crystal, space group, functional, result
PtCu, P4/mmm, DFT-PBEsol, electrical resistivity at 300 K 6.8 micro-ohm cm
tetragonal Co2TaSi2, I4/mmm, PET-OMat-S (machine-learned potential), heat of formation -0.49 eV/atom
L10 AuCu, P4/mmm, DFT-PBEsol, "near-Fermi-level density of states (DOS, window half-width ≈ 0.2 eV) 0.280 states/eV per atom; mean Fermi speed 9.556 10⁵ m/s"
rhombohedral GeCd2Zn3O6, R3, PET-OMat-S (machine-learned potential), cell volume per atom 14.2 Å3/atom